DFT results

Task: estimate the r²SCAN+rVV10 result for the reaction N-H* + N-Hf(NH2)3* → (N)2Hf(NH2)2* + NH3 (condensation; following N-H* + HfCl4 → N-HfCl3* + HCl and then N-HfCl3* + NH3 → N-HfCl2(NH2)* + HCl and then N-HfCl2(NH2)* + NH3 → N-HfCl(NH2)2* + HCl and then N-HfCl(NH2)2* + NH3 → N-Hf(NH2)3* + HCl; the grafted Hf is bonded to one N and two NH2 of the surface) on β-Si3N4(0001) with 6.0 NH2 and 6.0 NH per nm² (1.50 nm² cell).
Answer: H-N distance at the transition state (a bond that the reaction forms) 1.33 Å, N-H distance at the transition state (a bond that the reaction breaks) 1.26 Å, Hf-N distance at the transition state (a bond that the reaction breaks) 2.26 Å and lower bound on the transition state's imaginary frequency 1086 cm-1

Task: estimate the scalar-relativistic PBE0 result for an isolated pair of neutral Ti and Ga atoms (lowest electronic state found, classical scattering by the repulsive part of the potential, by centre-of-mass energy) (remark: not checked against measurements).
Answer: momentum-transfer cross section (at 100 eV) 3.62 Å², momentum-transfer cross section (at 300 eV) 2.14 Å², momentum-transfer cross section (at 1000 eV) 1.08 Å² and momentum-transfer cross section (at 3000 eV) 0.555 Å²

Task: estimate the HSE06 on r²SCAN geometries result for an O atom (neighbours Ga at 1.86 Å (which has 3 O), Ga at 1.93 Å (5 O), Ga at 1.95 Å (6 O); 2.8 Å from the defect) at an O vacancy holding one H (charge 0; as H on metal; the missing O was bonded to 3 Ga; nearest metals Ga at 1.7 Å, Ga at 1.8 Å, Ga at 1.9 Å, Ga at 3.3 Å and Ga at 3.3 Å) in amorphous Ga2O3 (remark: not checked against measurements; a learned potential made the glass; this form is never the stable one in HSE06).
Answer: isotropic ¹⁷O hyperfine coupling -69.0 MHz, principal ¹⁷O hyperfine value (smallest in size) -54.0 MHz, principal ¹⁷O hyperfine value (middle in size) -55.0 MHz and principal ¹⁷O hyperfine value (largest in size) -97.0 MHz

Q: What does r²SCAN + SOC give for NaTl-type LiIn (r2SCAN-relaxed structure) (remark: the lattice has imaginary phonons at 295 K in one or more functionals)?
A: The product ρλ of resistivity and mean free path (constant mean free path) is 50.0 ×10⁻¹⁶ Ω m².

Task: estimate the r²SCAN+rVV10 result for an antipolar o-Hf0.5Zr0.5O2 (010) film (Pbca, freestanding, 6 cation layers thick) (indexed using lattice parameters 10.0, 5.2 and 5.1 Å, alternating planes of hafnium and zirconium, uptake of 2 H2O per 51 Å² cell on each face) (remark: not checked against measurements; sensitive to the arrangement of H).
Answer: mean cation Bader charge in cation layer 1 (counted from the face with the higher vacuum level) 2.66 e, mean cation Bader charge in cation layer 2 (counted from the face with the higher vacuum level) 2.67 e, mean cation Bader charge in cation layer 3 (counted from the face with the higher vacuum level) 2.67 e, mean cation Bader charge in cation layer 4 (counted from the face with the higher vacuum level) 2.67 e, mean cation Bader charge in cation layer 5 (counted from the face with the higher vacuum level) 2.67 e and mean cation Bader charge in cation layer 6 (counted from the face with the higher vacuum level) 2.66 e

Q: What does HSE06-D3(BJ)//r²SCAN+rVV10 give for the etch step (*O)3SiCl + H2O(g) → (*O)2SiCl(OH) + *OH (H2O breaking the Si-O back bond) on (101) surface of α-cristobalite SiO2 with a single-silanol density of 4.9 nm⁻² (periodic slab with a lateral area of 1.63 nm²) (remark: not checked against measurements)?
A: The adsorption energy before reaction (negative if bound) is -0.62 eV, the reaction energy (from the separated reactants to the product) is 0.01 eV and the reaction energy (from the separated reactants to the product, at the best site found) is -0.07 eV.

Task: estimate the r²SCAN+rVV10 result for AlCl3 adsorbed on bare monoclinic HfO2(-111) (coverage 0.76 per nm², intact).
Answer: shortest bond from adsorbate Cl to surface Hf 2.75 Å, shortest bond from adsorbate Al to surface O 1.74 Å and largest change in Al-Cl bond length on adsorption 0.142 Å

Q: What does r²SCAN-D4//ωB97X-D3(BJ) give for the gas-phase dissociative ionization e⁻ + ZrClBr2 → ZrClBr⁺ + Br + 2 e⁻ (remark: not checked against measurements)?
A: The thermochemical threshold energy at 0 K is 11.78 eV.

Q: What does r²SCAN give for an O atom (bonded to 1 In and 2 Ga; 3.43 Å from the defect) at an O vacancy (charge +2; the missing O was bonded to 1 In and 2 Ga; nearest metals Ga at 1.9 Å, Ga at 2.2 Å, In at 2.3 Å, Zn at 2.8 Å and Zn at 2.9 Å) in InGaZnO4 in the amorphous state (remark: not checked against measurements; a learned potential made the glass; without the cell's charged background, about 0.2 eV higher per unit of positive charge; with the core hole its sign may differ)?
A: The initial-state O 1s binding-energy shift (relative to its element's mean in the defect-free film) is 0.17 eV and the initial-state O 1s binding-energy shift (relative to the same atom without the defect) is -0.25 eV.

Q: What does ωB97X-D3(BJ) give for gaseous Si2Cl6⁺ (doublet, cation of: hexachlorodisilane (HCDS))?
A: The zero-point energy is 0.337 eV, the lowest harmonic wavenumber is 33 cm-1 and the highest harmonic wavenumber is 712 cm-1.

Q: What does RPBE on r²SCAN geometries give for vacancy-assisted ruthenium migration in W2C (ditungsten carbide) (P-31m) (substituting for W, as a complex with a vacant W site) (remark: not checked against measurements; activation energies built on it missed their lab check)?
A: The migration barrier (along [001]) is 2.94 eV, the upper bound on the migration barrier (in all three dimensions) is 3.11 eV and the top of the highest hop in which the guest moves (above the lowest guest-vacancy pair) is 2.33 eV.

Q: What does a collision-limit estimate on CCSD(T)//PBE0-D3(BJ) give for the gas-phase reaction [Cd(NMe2)2]2 → 2 Cd(NMe2)2 (remark: not checked against measurements)?
A: The log10 of an upper bound on the high-pressure rate constant in s⁻¹ (200 °C) is 3.9, the log10 of an upper bound on the high-pressure rate constant in s⁻¹ (300 °C) is 6.6 and the log10 of an upper bound on the high-pressure rate constant in s⁻¹ (400 °C) is 8.5.